Calculated properties

Q: What does LDA give for W6Si3C2N (P2) (remark: doubtful: it includes the strain energy of another functional's geometry)?
A: The ΔH<sub>mix</sub> relative to W<sub>2</sub>SiN (Pmm2) and W<sub>2</sub>SiC (Pmm2) is -11.08 meV atom⁻¹.